First-principles data

LDA run on Hf2CrZn in P4/mmm (remark: doubtful: it includes the strain energy of another functional's geometry) finished: enthalpy of formation = -0.04 eV atom⁻¹
LDA run on Ti2Co3Ir3 in R-3m, 1:1 superlattice finished: enthalpy of formation = -0.51 eV atom⁻¹
RPA@PBEsol run on A15 V3Ga (remark: doubtful: it includes the strain energy of another functional's geometry) finished: enthalpy of formation = -0.22 eV atom⁻¹
SevenNet-l3i5 (machine-learned potential) run on Sc2AuTl in P4/mmm finished: enthalpy of formation = -0.54 eV atom⁻¹
r2SCAN run on V2Ru3Ge2 in R3m finished: enthalpy of formation = -0.41 eV atom⁻¹
r2SCAN run on HfZrNi2Au2Al2 in P3m1, 1 + 1 superlattice finished: enthalpy of formation = -0.64 eV atom⁻¹
PBEsol run on Co8FeAg in P2/m, 1:1 superlattice finished: enthalpy of formation = 0.17 eV atom⁻¹
SevenNet-l3i5 (machine-learned potential) run on MoWCoNi in P4/nmm, 1:1 superlattice finished: enthalpy of formation = 0.06 eV atom⁻¹
HSE06 run on Ti6AgAu in Pm-3, 1:1 superlattice (remark: doubtful: it includes the strain energy of another functional's geometry) finished: enthalpy of formation = -0.13 eV atom⁻¹
rSCAN run on ordered RuSi0.5Ge0.5 in R-3m, 2:2 superlattice (remark: doubtful: it includes the strain energy of another functional's geometry) finished: enthalpy of formation = -0.41 eV atom⁻¹
HSE06 run on CsAuTe in Cmcm finished: enthalpy of formation = -0.80 eV atom⁻¹
r2SCAN run on Sn6TeSe in Pmm2, 2 + 2 superlattice (remark: doubtful: differences from other cells or methods may come from unequal k-meshes, smearings or other settings) finished: enthalpy of formation = -0.09 eV atom⁻¹